Simulation summary

* ScSbO4 in #109: r2SCAN density 5.39 g/cm³, energy above competing phases 25 meV/atom, cohesive energy 5.52 eV/atom
* LiBe2AlS4 in #31: r2SCAN density 2.22 g/cm³, energy above competing phases 46 meV/atom, cohesive energy 4.38 eV/atom
* La6Al16Sn16Sb21 in #164: r2SCAN density 5.04 g/cm³, energy above competing phases 36 meV/atom, cohesive energy 3.58 eV/atom, states at Fermi level 0.09 per eV per atom
* CoAlO3 in R3c: r2SCAN density 5.24 g/cm³, energy above competing phases 12 meV/atom, cohesive energy 5.67 eV/atom
* LiCuO in #139: r2SCAN+U density 4.25 g/cm³, energy above competing phases -30 meV/atom
* Mn2Ni3Sb2 in #71: r2SCAN density 8.08 g/cm³, energy above competing phases 189 meV/atom, cohesive energy 3.77 eV/atom, states at Fermi level 0.50 per eV per atom
* RbLi2I3 in #44: r2SCAN+rVV10 density 3.77 g/cm³, energy above competing phases 15 meV/atom, cohesive energy 2.88 eV/atom
* Pb4MgSeS4 in I4/m: r2SCAN density 6.87 g/cm³, energy above competing phases 49 meV/atom, cohesive energy 3.55 eV/atom
* weissbergite (TlSbS2): r2SCAN density 5.79 g/cm³, energy above competing phases -28 meV/atom, cohesive energy 3.05 eV/atom; vs lab value: density = 5.79 g/cm³ (weissbergite)
* Mg2HfN2 in #166: r2SCAN+rVV10 density 6.34 g/cm³, energy above competing phases 67 meV/atom, cohesive energy 5.31 eV/atom, states at Fermi level 0.14 per eV per atom
* IrPt in #166: r2SCAN density 21.80 g/cm³, energy above competing phases 25 meV/atom, cohesive energy 6.38 eV/atom, states at Fermi level 1.24 per eV per atom
* ordered Sn0.5Ge0.5Se0.25S0.75 in #6: rev-vdW-DF2 density 4.94 g/cm³, energy above competing phases 14 meV/atom